We ran r2SCAN+rVV10 on a ferroelectric o-phase (Pca21) Hf₀.₅Zr₀.₅O₂ (001) layer between two grounded Mo (110) contacts (8 cation planes thick, ordered alloy, bcc Mo strained to fit the film, abrupt single-domain model, polarization counted from cubic fluorite, with Zn in place of all the outermost cations and 1 O removed for each outermost cation at its top interface, polarized away from the top interface, planes counted from the interface that the polarization points away from) (remark: not checked against measurements) and found that its layer-projected DOS at the Fermi energy, cation layer 1 is 0.069 per eV per cation, its layer-projected DOS at the Fermi energy, cation layer 2 is 0.0093 per eV per cation, its layer-projected DOS at the Fermi energy, cation layer 3 is 0.00079 per eV per cation, its layer-projected DOS at the Fermi energy, cation layer 4 is 5.8e-05 per eV per cation, its layer-projected DOS at the Fermi energy, cation layer 5 is 4.8e-05 per eV per cation and its layer-projected DOS at the Fermi energy, cation layer 6 is 0.00059 per eV per cation.

We ran r2SCAN+rVV10 on a wurtzite AlN(0001) thin-film capacitor with its top and bottom Al(111) electrodes shorted together (8 cation planes thick, fcc Al strained to fit the film, abrupt single-domain model, polarized from bottom to top, with one N vacancy in the layer of cation plane 6 from the bottom, one per 58 Å², neutral cell, planes counted from the interface that the polarization points away from) (remark: not checked against measurements; an electrode reconstructed) and found that its layer-projected DOS at the Fermi energy, cation layer 1 is 0.0035 per eV per cation, its layer-projected DOS at the Fermi energy, cation layer 2 is 0.00034 per eV per cation, its layer-projected DOS at the Fermi energy, cation layer 3 is 3.6e-05 per eV per cation, its layer-projected DOS at the Fermi energy, cation layer 4 is 2.1e-05 per eV per cation, its layer-projected DOS at the Fermi energy, cation layer 5 is 0.00010 per eV per cation and its layer-projected DOS at the Fermi energy, cation layer 6 is 0.00056 per eV per cation.

We ran r2SCAN+rVV10 on a ferroelectric o-phase (Pca21) HfO₂ (001) layer between two grounded Mo (110) contacts (8 cation planes thick, bcc Mo strained to fit the film, abrupt single-domain model, polarization counted from cubic fluorite, with 1 O removed for each outermost cation at its top interface, polarized toward the top interface, planes counted from the interface that the polarization points away from) (remark: not checked against measurements) and found that its layer-projected DOS at the Fermi energy, cation layer 1 is 0.10 per eV per cation, its layer-projected DOS at the Fermi energy, cation layer 2 is 0.0074 per eV per cation, its layer-projected DOS at the Fermi energy, cation layer 3 is 0.00042 per eV per cation, its layer-projected DOS at the Fermi energy, cation layer 4 is 5.7e-05 per eV per cation, its layer-projected DOS at the Fermi energy, cation layer 5 is 0.00037 per eV per cation and its layer-projected DOS at the Fermi energy, cation layer 6 is 0.0056 per eV per cation.

When the TiN/Al₀.₆₇Sc₀.₃₃N/TiN stack in short circuit ((0001)-oriented wurtzite film, Ti-terminated (111) electrodes) (8 cation planes thick, ordered alloy with zigzag chains of the rarer cation, rock-salt TiN strained to fit the film, abrupt single-domain model, with Hf in place of all the outermost cations at its top interface, polarized away from the top interface, planes counted from the interface that the polarization points away from) is calculated with r2SCAN+rVV10 (remark: not checked against measurements; the electrode is strained by up to 5.6%), the layer-projected DOS at the Fermi energy, cation layer 1 is 0.36 per eV per cation, the layer-projected DOS at the Fermi energy, cation layer 2 is 0.064 per eV per cation, the layer-projected DOS at the Fermi energy, cation layer 3 is 0.0043 per eV per cation, the layer-projected DOS at the Fermi energy, cation layer 4 is 0.00093 per eV per cation, the layer-projected DOS at the Fermi energy, cation layer 5 is 0.00026 per eV per cation and the layer-projected DOS at the Fermi energy, cation layer 6 is 0.00096 per eV per cation.

We ran r2SCAN+rVV10 on an orthorhombic (Pca2_1) Hf₀.₅Zr₀.₅O₂(001) ferroelectric capacitor with Ti-terminated TiN(111) electrodes at zero bias (8 cation planes thick, ordered alloy, rock-salt TiN strained to fit the film, abrupt single-domain model, polarization counted from cubic fluorite, polarized from bottom to top, with one added O atom between cation planes 1 and 2 from the bottom, one per 79 Å², neutral cell, planes counted from the interface that the polarization points away from) (remark: not checked against measurements; the film became distorted at an interface) and found that its layer-projected DOS at the Fermi energy, cation layer 1 is 0.11 per eV per cation, its layer-projected DOS at the Fermi energy, cation layer 2 is 0.0058 per eV per cation, its layer-projected DOS at the Fermi energy, cation layer 3 is 0.00074 per eV per cation, its layer-projected DOS at the Fermi energy, cation layer 4 is 7.6e-05 per eV per cation, its layer-projected DOS at the Fermi energy, cation layer 5 is 0.00041 per eV per cation and its layer-projected DOS at the Fermi energy, cation layer 6 is 0.0072 per eV per cation.

We ran r2SCAN+rVV10 on an orthorhombic (Pca2_1) Hf₀.₅Zr₀.₅O₂(001) ferroelectric capacitor with Ta-terminated TaN(111) electrodes at zero bias (8 cation planes thick, ordered alloy, rock-salt TaN strained to fit the film, abrupt single-domain model, polarization counted from cubic fluorite, with 1 O added for each outermost cation at its top interface, polarized away from the top interface, planes counted from the interface that the polarization points away from) (remark: not checked against measurements) and found that its layer-projected DOS at the Fermi energy, cation layer 1 is 0.022 per eV per cation, its layer-projected DOS at the Fermi energy, cation layer 2 is 0.0012 per eV per cation, its layer-projected DOS at the Fermi energy, cation layer 3 is 0.00010 per eV per cation, its layer-projected DOS at the Fermi energy, cation layer 4 is 1.2e-05 per eV per cation, its layer-projected DOS at the Fermi energy, cation layer 5 is 5.7e-05 per eV per cation and its layer-projected DOS at the Fermi energy, cation layer 6 is 0.00075 per eV per cation.

We ran r2SCAN+rVV10 on a ferroelectric o-phase (Pca21) Hf₀.₅Zr₀.₅O₂ (001) layer between two grounded W (110) contacts (8 cation planes thick, ordered alloy, bcc W strained to fit the film, single domain, polarization counted from cubic fluorite, with Sn in place of all the outermost cations at its top interface, polarized away from the top interface, planes counted from the interface that the polarization points away from) (remark: not checked against measurements; an interface reacted) and found that its layer-projected DOS at the Fermi energy, cation layer 1 is 0.081 per eV per cation, its layer-projected DOS at the Fermi energy, cation layer 2 is 0.0067 per eV per cation, its layer-projected DOS at the Fermi energy, cation layer 3 is 0.00063 per eV per cation, its layer-projected DOS at the Fermi energy, cation layer 4 is 5.9e-05 per eV per cation, its layer-projected DOS at the Fermi energy, cation layer 5 is 5.2e-05 per eV per cation and its layer-projected DOS at the Fermi energy, cation layer 6 is 0.00057 per eV per cation.

When a short-circuited metal-ferroelectric-metal capacitor with (001)-oriented Pca21 Hf₀.₅Zr₀.₅O₂ and RuAl(110) electrodes (8 cation planes thick, ordered alloy, CsCl-type RuAl strained to fit the film, abrupt single-domain model, polarization counted from cubic fluorite, with 1/2 O added and 1/2 H added for each outermost cation at its top interface, polarized toward the top interface, planes counted from the interface that the polarization points away from) is calculated with r2SCAN+rVV10 (remark: not checked against measurements), the layer-projected DOS at the Fermi energy, cation layer 1 is 0.063 per eV per cation, the layer-projected DOS at the Fermi energy, cation layer 2 is 0.0033 per eV per cation, the layer-projected DOS at the Fermi energy, cation layer 3 is 0.00025 per eV per cation, the layer-projected DOS at the Fermi energy, cation layer 4 is 1.7e-05 per eV per cation, the layer-projected DOS at the Fermi energy, cation layer 5 is 2.1e-05 per eV per cation and the layer-projected DOS at the Fermi energy, cation layer 6 is 0.00027 per eV per cation.

When an orthorhombic (Pca2_1) ZrO₂(001) ferroelectric capacitor with O-terminated IrO₂(100) electrodes at zero bias (8 cation planes thick, rutile IrO2 strained to fit the film, single domain, polarization counted from cubic fluorite, polarized from bottom to top, with one O moved from the film's outermost layer into the electrode at the top interface, one per 80 Å², neutral cell, planes counted from the interface that the polarization points away from) is calculated with r2SCAN+rVV10 (remark: not checked against measurements; an electrode reconstructed; the film didn't stay uniform, so its phase and any polarization are only the starting ones), the layer-projected DOS at the Fermi energy, cation layer 1 is 0.033 per eV per cation, the layer-projected DOS at the Fermi energy, cation layer 2 is 0.0021 per eV per cation, the layer-projected DOS at the Fermi energy, cation layer 3 is 0.00017 per eV per cation, the layer-projected DOS at the Fermi energy, cation layer 4 is 1.5e-05 per eV per cation, the layer-projected DOS at the Fermi energy, cation layer 5 is 1.3e-05 per eV per cation and the layer-projected DOS at the Fermi energy, cation layer 6 is 0.00014 per eV per cation.

We ran r2SCAN+rVV10 on a wurtzite Al₀.₆₇Sc₀.₃₃N(0001) thin-film capacitor with its top and bottom Mo(110) electrodes shorted together (8 cation planes thick, ordered alloy with zigzag chains of the rarer cation, at -1% biaxial strain, bcc Mo strained to fit the film, abrupt single-domain model, planes counted from the interface that the polarization points away from) (remark: not checked against measurements; the electrode is strained by up to 5.3%) and found that its layer-projected DOS at the Fermi energy, cation layer 1 is 0.041 per eV per cation, its layer-projected DOS at the Fermi energy, cation layer 2 is 0.0045 per eV per cation, its layer-projected DOS at the Fermi energy, cation layer 3 is 0.00055 per eV per cation, its layer-projected DOS at the Fermi energy, cation layer 4 is 9.6e-05 per eV per cation, its layer-projected DOS at the Fermi energy, cation layer 5 is 0.00021 per eV per cation and its layer-projected DOS at the Fermi energy, cation layer 6 is 0.00097 per eV per cation.

When the ZrN/Zn₀.₆₇Mg₀.₃₃O/ZrN stack in short circuit ((0001)-oriented wurtzite film, N-terminated (111) electrodes) (8 cation planes thick, ordered alloy with zigzag chains of the rarer cation, rock-salt ZrN strained to fit the film, abrupt single-domain model, planes counted from the interface that the polarization points away from) is calculated with r2SCAN+rVV10 (remark: not checked against measurements; an electrode reconstructed), the layer-projected DOS at the Fermi energy, cation layer 1 is 0.00015 per eV per cation, the layer-projected DOS at the Fermi energy, cation layer 2 is 9.4e-06 per eV per cation, the layer-projected DOS at the Fermi energy, cation layer 3 is 1.6e-06 per eV per cation, the layer-projected DOS at the Fermi energy, cation layer 4 is 1.3e-06 per eV per cation, the layer-projected DOS at the Fermi energy, cation layer 5 is 6.2e-06 per eV per cation and the layer-projected DOS at the Fermi energy, cation layer 6 is 3.5e-05 per eV per cation.

When a wurtzite Al₀.₆₇Sc₀.₃₃N(0001) thin-film capacitor with its top and bottom W(110) electrodes shorted together (8 cation planes thick, ordered alloy with zigzag chains of the rarer cation, bcc W strained to fit the film, abrupt single-domain model, with 1 N added for each outermost cation at its top interface, polarized away from the top interface, planes counted from the interface that the polarization points away from) is calculated with r2SCAN+rVV10 (remark: not checked against measurements; an electrode reconstructed), the layer-projected DOS at the Fermi energy, cation layer 1 is 0.0071 per eV per cation, the layer-projected DOS at the Fermi energy, cation layer 2 is 0.0010 per eV per cation, the layer-projected DOS at the Fermi energy, cation layer 3 is 0.00016 per eV per cation, the layer-projected DOS at the Fermi energy, cation layer 4 is 6.4e-05 per eV per cation, the layer-projected DOS at the Fermi energy, cation layer 5 is 0.00028 per eV per cation and the layer-projected DOS at the Fermi energy, cation layer 6 is 0.0012 per eV per cation.

When a slab of hexagonal wurtzite ZnO(0001) in contact on both sides with the (0001) surface of short-circuited zirconium electrodes (8 cation planes thick, hcp Zr strained to fit the film, single domain, planes counted from the interface that the polarization points away from) is calculated with r2SCAN+rVV10 (remark: not checked against measurements; an interface reacted), the layer-projected DOS at the Fermi energy, cation layer 1 is 0.089 per eV per cation, the layer-projected DOS at the Fermi energy, cation layer 2 is 0.0048 per eV per cation, the layer-projected DOS at the Fermi energy, cation layer 3 is 0.0010 per eV per cation, the layer-projected DOS at the Fermi energy, cation layer 4 is 0.0019 per eV per cation, the layer-projected DOS at the Fermi energy, cation layer 5 is 0.0056 per eV per cation and the layer-projected DOS at the Fermi energy, cation layer 6 is 0.022 per eV per cation.